Calculated properties

Within DFT-LDA, SrFe2ZrO6 (P4/mmm) (at 6 GPa) is found to have a magnetization M of 0.30 μB/atom. Within DFT (PBE), Eu1 Na1 Tl2 (P4/mmm) is found to have a magnetization M of 1.78 μB/atom. Within DFT (PBE), Fe5 Ni2 (C2/m) is found to have a magnetization M of 2.01 μB/atom. Within DFT (PBEsol), matlockite-type NdOCl is found to have a magnetization M of 1.00 μB/atom. Mn2NiAuSb2 (R3m) (at 4 GPa) was studied in DFT-LDA, where its magnetization M equals 1.45 μB/atom. Within DFT (PBE), MnTiO3 (R3c) (-3% biaxial strain in the (0001) plane) is found to have a magnetization M of 0.00 μB/atom. Within DFT (PBE), Bi2 Fe1 O6 Ru1 (C2/m) is found to have a magnetization M of 0.52 μB/atom. magnetite (Fe$_3$O$_4$) (Fd-3m) was studied in DFT (PBEsol), where its magnetization M equals 0.57 μB/atom. Experiment gives it a saturation moment per atom of 0.586 μB (inverse spinel, low temperature). Within rev-vdW-DF2, Br1 Mn2 P1 (R3m) is found to have a magnetization M of 0.49 μB/atom. Cu2MnSiTe4 (I-42m) (at 4 GPa) was studied in DFT (PBEsol), where its magnetization M equals 0.59 μB/atom. Within DFT (PBEsol), Co (Fm-3m) (at a pressure of 20 GPa) (remark: doubtful) is found to have a magnetization M of 1.59 μB/atom. In experiments on Co (fcc, Fm-3m) at ambient pressure, the saturation moment per atom is 1.7 μB (bulk phase value). C2 Ca1 Ni1 O6 (R-3) was studied in r2SCAN meta-GGA, where its magnetization M equals 0.20 μB/atom. Within DFT (PBE), Co5 Ir1 Mo1 Ta1 (Amm2) (+1% (001) biaxial strain) is found to have a magnetization M of 0.24 μB/atom. Within LDA (VWN), Ce1 Cu2 Ge2 (I4/mmm) is found to have a magnetization M of 0.10 μB/atom. Sr2RuSnO6 (I4/m) (+0.8% biaxial strain in the (001) plane) was studied in DFT (PBEsol), where its magnetization M equals 0.20 μB/atom. Co3 Fe2 Pt3 (P-4m2) (under uniaxial strain of -1.2% in the [001] direction) was studied in DFT (PBEsol), where its magnetization M equals 1.49 μB/atom. Within LAK, Fe1 Ni1 Pd1 Pt1 (Pmmm) ((010) in-plane biaxial strain of +1.5%, no out-of-plane cell relaxation) is found to have a magnetization M of 1.28 μB/atom. Within DFT (PBE), Fe1 Pd1 (R-3m) (magnetic ordering: ferromagnetic) is found to have a magnetization M of 1.60 μB/atom. When Fe1 Pd1 (disordered fcc, Fm-3m) is measured, the saturation moment per atom is 1.5 μB (298 K, atomically disordered). Within LDA+SOC, Mn1 P1 Se3 (R-3) (at a pressure of 8 GPa) is found to have a magnetization M of 0.00 μB/atom. NaCl-type TbN was studied in DFT (PBE), where its magnetization M equals 3.03 μB/atom. In experiments on it, the saturation moment per atom is 3.15 μB (0 K). Cr2 I2 O1 Te1 (Pmm2) was studied in HSE06 hybrid DFT, where its magnetization M equals 1.04 μB/atom. FeVO4 (Cmmm) was studied in DFT-LDA, where its magnetization M equals 0.26 μB/atom. Within DFT (PBEsol), Ca1 Fe2 Hf1 O6 (R32) is found to have a magnetization M of 0.57 μB/atom. Co5Zn8 (I-43m) was studied in DFT (PBE) (remark: doubtful), where its magnetization M equals 0.42 μB/atom. cementite (Fe$_3$C) (under uniaxial strain of +2% in the [001] direction) was studied in RPBE, where its magnetization M equals 1.46 μB/atom. As measured, unstrained Fe3C (cementite, Pnma) has a saturation moment per atom of 1.2 μB (291 K, average per Fe atom at 18 C). S3 Se1 Sn1 V1 (P3m1) (under uniaxial strain of -3.6% in the [1-100] direction) was studied in DFT-LDA, where its magnetization M equals 0.18 μB/atom. Mn3 Pt1 (Pm-3m) was studied in DFT (PBE) (remark: not the ground state), where its magnetization M equals 0.53 μB/atom. Within TPSS, HfVS4 (Pc) is found to have a magnetization M of 0.17 μB/atom. Fe1 Li1 O2 Rb1 (C2/m) was studied in PBE+U, where its magnetization M equals 0.00 μB/atom. Within r2SCAN meta-GGA, Bi2RuTiO6 (P4/mmm) is found to have a magnetization M of 0.05 μB/atom. Within DFT (PBE), a sheet of TiVS4 (on the lattice of HfVS4) is found to have a magnetization M of 0.17 μB/atom. Within RPBE, WTiV2O8 (Pm) is found to have a magnetization M of 0.28 μB/atom.